DFT results

HfLi2Cl6, bromine at the chlorine position in a sheet, substitution level 1/24 by rMS-RPBEl → ionization potential 7.94 eV